DFT results

Within transition-state theory on HSE06-D3(BJ)//r2SCAN+rVV10, tetrakis(dimethylamido)titanium adsorbed on a full inhibitor layer of acetic acid (bound by AcOH + NH2* → C2H3O2* + NH3; 4.3 per nm²), less one molecule per cell, on a-Si3N4 with an areal density of 4.3 per nm² for NH2 and 4.3 per nm² for NH (1.16 nm² surface unit cell) (remark: not checked against measurements; one patch of a glass that a learned potential made; the slab has a lower form; with estimated vibrations) is found to have an Arrhenius desorption activation energy of the intact molecule at 250 °C of 0.77 eV, a 150 °C rate constant for desorption as the intact molecule, as log10(k/s⁻¹) of 9.7, a 250 °C rate constant for desorption as the intact molecule, as log10(k/s⁻¹) of 11.5 and a 350 °C rate constant for desorption as the intact molecule, as log10(k/s⁻¹) of 12.6.
The removal of one surface atom as ZnF2(g) on rearranged OH-terminated amorphous InGaZnO4 with 1.7 OH/nm² replaced by F (surface unit cell of 1.16 nm²) was studied in RPBE//r2SCAN+rVV10 (remark: not checked against measurements; an upper bound; one patch of a glass that a learned potential made), where its E_removal (easiest site found, any ligands from the surface) equals 3.37 eV.
Within ωB97M-V//ωB97X-D3(BJ), the gas-phase dissociation ZnMeEt⁺ → ZnMe⁺ + C2H5 (remark: not checked against measurements) is found to have a ΔE of dissociation at 0 K of 1.67 eV.
Within transition-state theory on HSE06-D3(BJ)//r2SCAN+rVV10, the reaction MoCl5 → MoCl4* + Cl* on m-ZrO2(-111) hydroxylated with 4.5 bridging OH nm⁻² (in-plane cell area 1.33 nm², pressure of the gas 10 Pa) (remark: r2SCAN+rVV10 missed its lab check on sticking probabilities; an unconfirmed saddle; includes a rearrangement of the surface; other bonds change too; the saddle may be that of another motion; with estimated vibrations) is found to have an Arrhenius activation energy Ea with the adsorbed state as initial state, T = 250 °C of 0.41 eV, a log10(k/s⁻¹) from the adsorbed state at 250 °C of 8.9 and a log10 of the forward turnover frequency in s⁻¹ at 250 °C, neglecting the reverse reaction of 4.1.
Within PBEsol + transition-state theory with r2SCAN vibrations, the rhodium adatom on the silicon-terminated (111) face of B20-phase RhSi (unreconstructed, termination with the lowest surface energy) (remark: the same calculation in r2SCAN missed its lab check on pure metals' adatoms; this ideal face wouldn't be stable in equilibrium) is found to have a log10 of the defect diffusivity in cm²/s at 300 °C of -20.8.
Within ωB97M-V/SMD//B3LYP-D4 with no outer waters, aqueous [Ba(NO3)(H2O)8]⁺ (distorted capped square antiprismatic, singlet, ligand bound by 1 O; ligand, in any protonation state: nitrate) is found to have a WBI(Ba–O_ligand) of 0.05 and a max Wiberg BO for Ba–aqua bonds of 0.04.
Within r2SCAN+rVV10, a surface Al atom (bonded to 6 Ru and 3 Al, and to 2 C of the adsorbate; 0.3 Å below the adsorbate-free surface's top heavy atom) beside reacted HfCp(NMe2)3 (split into C11H22HfN3 (on Al and Ru) and H (on Ru)) on pristine RuAl (110) facet (coverage = 1.00/nm2) (remark: other products may be lower) is found to have a shortest Al–Ru bond length of 2.41 angstrom, a longest Al-Ru bond distance of 2.61 angstrom, a shortest Al–Al bond of 2.78 angstrom, an upper end of the Al–Al bond-length range of 2.99 angstrom, a smallest r(Al–C) to the adsorbed species of 2.14 angstrom and a longest surface–adsorbate Al–C bond of 2.15 angstrom.
the cobalt–rhenium neutral-atom pair in isolation (for the lowest state found, signed by the polarity of the rhenium end) was studied in scalar-relativistic r2SCAN, where its dipole moment at R = 0.7 Å equals 0.98 D, its dipole moment at R = 0.8 Å equals 0.96 D, its dipole moment at R = 0.9 Å equals 0.90 D, its dipole moment at R = 1 Å equals 0.82 D, its dipole moment at R = 1.1 Å equals 0.90 D and its dipole moment at R = 1.2 Å equals 0.01 D.
The complex formed by a N substitutional on O and a vacancy on the O sublattice (N_O–V_O) in alpha-Al2O3 (space group R-3c) (charge state -1, C1 symmetry) was studied in HSE06 at r2SCAN's lattice, where its average distance between the defect N atom and 4 neighboring Al atoms equals 1.856 angstrom.
Within DFT-r2SCAN, a freestanding (110) thin film (t = 1.39 nm) of Cu (space group Fm-3m) (11 ML thick) (remark: this method missed its lab check on elements' work functions) is found to have a workfunction ϕ of 4.30 eV.
Within LAK ΔSCF on r2SCAN geometries, an O atom (neighbours Ga at 1.81 Å (which has 4 O), Zn at 1.96 Å (4 O), In at 2.11 Å (5 O)) in amorphous In-Ga-Zn-O (In:Ga:Zn = 1:3:2) (quenched, defect-free, sample ID 2) (remark: not checked against measurements; a learned potential made the glass) is found to have a core-electron binding energy shift ΔCEBE of O 1s from the O mean in the defect-free film of -0.85 eV.
the nickel–silver neutral-atom pair in isolation (for the lowest state found, signed by the polarity of the silver end) was studied in scalar-relativistic r2SCAN, where its dipole moment at R = 1.3 Å equals 0.09 D, its dipole moment at R = 1.4 Å equals -0.11 D, its dipole moment at R = 1.5 Å equals -0.13 D, its dipole moment at R = 1.6 Å equals -0.12 D, its dipole moment at R = 1.8 Å equals -0.14 D and its dipole moment at R = 2 Å equals 0.08 D.
Within PBEsol ΔSCF on r2SCAN+rVV10 geometries, a surface N atom (bonded to 5 Ti, and to Ta of the adsorbate; 0.1 Å above the adsorbate-free surface's top heavy atom) beside intact adsorbed TaCl5 on pristine TiN (100) facet (coverage = 0.86/nm2) (remark: its lab check passed, but had no case like this) is found to have a BE(N 1s) relative to the Fermi edge with single-line experimental calibration of 397.99 eV and a N 1s chemical shift referenced to the substrate's own N 1s line of 0.56 eV.
AlMe2Cl adsorbed on fluorinated rutile GeO2(110), with 5.6 terminal F and 5.6 bridging F per nm² (adsorbed as the whole molecule, 0.93 per square nanometre) was studied in r2SCAN+rVV10 (remark: not checked against measurements; the gap nearly closes, so it's sensitive to the cell and method; depends on the slab's thickness; counts from the monomer, though the vapour can be largely dimers; at best metastable, as a reacted form is lower in r2SCAN+rVV10), where its electronic adsorption energy ΔE_ads, exothermic negative equals -0.84 eV.
Within ωB97M-V//ωB97X-D3(BJ), the gas-phase dissociation Ge(OH)(hfac)⁺ → Ge(OH)⁺ + hfac (hfac: hexafluoroacetylacetonato) (remark: not checked against measurements) is found to have a ΔE of dissociation at 0 K of 1.84 eV.
Within r2SCAN+rVV10, a gain peak (mostly the Si-H stretch of SiH3 bonded to Si) in the infrared difference spectrum (after less before, reacting groups only, field normal to the surface, 20 cm-1 line width) of the step Si2H6(g) → Si2H5* + H* (at two bonded surface atoms (bare Ge and bare Ge)) on otherwise H-passivated (110) surface of Ge (1.4 nm² supercell) (remark: the product may have lower forms) is found to have a vibrational frequency in the harmonic approximation of 2196 cm⁻¹.
Within RPBE at r2SCAN's lattice, the complex formed by an Al substitutional on Ga and a N self-interstitial (Al_Ga–N_i) in α-GaN (charge -1, C1 symmetry, local vibrational mode: the 3rd highest of 8, mostly of atoms other than the defect's N and Al) (remark: may lie within the host's longitudinal optical band) is found to have a vibrational frequency in the harmonic approximation of 746 cm⁻¹.
Ca substituting for Al at the I1 intrinsic stacking fault on (0001) in AlN (space group P6_3mc) (in the q = -1 charge state) was studied in DFT-r2SCAN (remark: not checked against measurements), where its dopant segregation energy at the site closest to the fault plane, taken from the side of the polar fault with the lower dopant energy, negative values meaning segregation is favored equals 0.137 eV and its dopant segregation energy at the most favorable site near the fault, taken from the side of the polar fault with the lower dopant energy, negative values meaning segregation is favored equals 0.008 eV.
Within DFT-r2SCAN, O_i defect in amorphous In-Ga-Zn oxide, cation ratio In:Ga:Zn = 2:3:1 (site-averaged) (remark: a learned potential made the glass; not checked against measurements, and a related check on crystals missed) is found to have a transition level (0/-2) above Ev of 0.61 eV.
An O atom (bonded to 1 In and 2 Ga; 3.77 Å from the defect) at interstitial H (charge +1; as a hydroxyl; nearest metals Ga at 2.4 Å, Ga at 2.5 Å, In at 2.6 Å, In at 2.9 Å and In at 3.1 Å) in amorphous indium-gallium oxide (1:2 In:Ga) was studied in DFT-r2SCAN (remark: such values missed their lab check; a learned potential made the glass), where its oxygen-17 quadrupolar coupling C_Q equals 6.52 MHz and its EFG asymmetry parameter η equals 0.24.
A Ga atom (neighbours O at 1.83, 1.83, 1.99 and 2.21 Å; H at 1.60 Å; nearest metal Zn at 2.91 Å; 1.6 Å from the defect) at an O vacancy holding one H (charge -1; as H on metal; the missing O was bonded to 2 Ga and 1 Zn; nearest metals Ga at 1.7 Å, Zn at 1.8 Å, Ga at 2.5 Å, Zn at 3.1 Å and Zn at 3.3 Å) in amorphous gallium-zinc oxide (1:5 Ga:Zn) was studied in DFT-r2SCAN (remark: such values missed their lab check; a learned potential made the glass; metals trap two of the electrons, and in HSE06 such forms are almost never as stable as charge +1), where its ⁷¹Ga quadrupole coupling constant (C_Q) equals 22.4 MHz and its EFG asymmetry parameter η equals 0.23.
Within DFT-r2SCAN, a freestanding (111) thin film (t = 1.84 nm) of Al (space group Fm-3m) (8 ML thick) is found to have a DOS at EF of 0.349 states/(eV atom).
Within rev-vdW-DF2, adsorbed SiCl4 on Rh(211) (remark: this method missed its lab check) is found to have an adsorbate binding energy (negative = attractive) of -0.84 eV and a ΔE_form with HCl, SiH4 and H2 gases as the energy reference of -4.00 eV.
Within r2SCAN+rVV10, one K atom on free-standing monolayer 1H-WS2 with a vacancy of one W and all its six S neighbours (remark: this method missed its lab check; the empty opening is metastable) is found to have a binding strength at the deepest site, measured from the isolated atom (positive if bound) of 3.53 eV, a transition-state energy for penetration relative to the free atom of -2.12 eV, an energy at the most stable site relative to bulk K of -2.61 eV, an energy at the through-sheet saddle point with respect to bulk potassium of -1.20 eV, an energy relative to an adatom on the pristine sheet at its deepest site of -2.05 eV and an energy change from an adatom on the pristine sheet to the transition state for crossing the sheet of -0.64 eV.